According to HISS, the C–H complex (C<sub>O</sub>–H<sub>i</sub>) in monoclinic hafnia (on the O site with 3 Hf neighbours at a mean 2.08 Å, net spin 0 μB at charge +1 and 1 μB at charge 0) (remark: it has rearranged away from the named sites; one charge is never the lowest (negative U)) has a mass-weighted structural difference ΔQ = (Σ m<sub>i</sub> ΔR_i²)^½ between charge states +1 and 0 of 5.78 amu^½ Å and a ΔR<sub>max</sub> between charge states +1 and 0 of 0.79 Å.

At the r²SCAN level, Pt on Si's site in diamond cubic Si (Fd-3m) (net spin 1 μB at charge +1 and 0 μB at charge 0) (remark: the spin is unsure) shows a mass-weighted structural difference ΔQ = (Σ m<sub>i</sub> ΔR_i²)^½ between charge states +1 and 0 of 2.95 amu^½ Å and a ΔR<sub>max</sub> between charge states +1 and 0 of 0.17 Å.

At the HSE06 level, substitutional Sc on the Si site in alpha-quartz silica (net spin 2 μB at charge +1 and 1 μB at charge 0, in a metastable form at charge +1) (remark: the same atoms are lower as another defect) shows a mass-weighted structural difference ΔQ = (Σ m<sub>i</sub> ΔR_i²)^½ between charge states +1 and 0 of 1.88 amu^½ Å and a ΔR<sub>max</sub> between charge states +1 and 0 of 0.16 Å.

According to r²SCAN, the As–vacancy complex (As<sub>N</sub>–V<sub>Ga</sub>) in wurtzite gallium nitride (#186) (net spin 0 μB at charge -1 and 1 μB at charge -2) (remark: the same atoms are lower as another defect; one charge is never the lowest (negative U)) has a mass-weighted structural difference ΔQ = (Σ m<sub>i</sub> ΔR_i²)^½ between charge states -1 and -2 of 2.01 amu^½ Å and a ΔR<sub>max</sub> between charge states -1 and -2 of 0.16 Å.

At the r²SCAN level, Rh on Si's site in beta-Si3N4 (P63/m) (net spin 1 μB at charge -4 and 0 μB at charge -5) (remark: an unsure charge correction) shows a mass-weighted structural difference ΔQ = (Σ m<sub>i</sub> ΔR_i²)^½ between charge states -4 and -5 of 1.76 amu^½ Å and a ΔR<sub>max</sub> between charge states -4 and -5 of 0.13 Å.

According to HISS, a Rh interstitial defect in 4H-silicon carbide (#186) (net spin 1 μB at charge 0 and 0 μB at charge -1) has a mass-weighted structural difference ΔQ = (Σ m<sub>i</sub> ΔR_i²)^½ between charge states 0 and -1 of 3.91 amu^½ Å and a ΔR<sub>max</sub> between charge states 0 and -1 of 0.37 Å.